Computed values

GFN1-xTB (tight binding) gives h-BN (uniaxial [11$\bar{2}$0] strain of -2.4%, laterally clamped) (remark: doubtful) a hole conductivity effective mass (directional harmonic mean) of 1.223 m_0.